First-principles data

With rVV10, we obtain for a Bi_{Mo} center in MoS4Se2W2 (space group P-6m2) (1/4 substitution) a calculated gap between filled and empty levels of 0.000 eV.